The band of the Si-O stretch of OH bonded to Si (mixed with the motion of the slab's own bonds; 4 modes per cell) at the reacting site after the step B-O-H* + HfCl4 → B-O-HfCl3* + HCl (earlier: BCl3 binds at O-H and loses Cl as HCl, then H2O replaces the grafted group's Cl with OH, releasing HCl (twice)) on alpha-cristobalite SiO2 (101) surface carrying 4.9 × 10¹⁴ single silanols/cm² (1.6 nm² cell) was studied in rev-vdW-DF2 (remark: the product may have lower forms), where its bond length averaged over the stretching bonds equals 1.635 Å.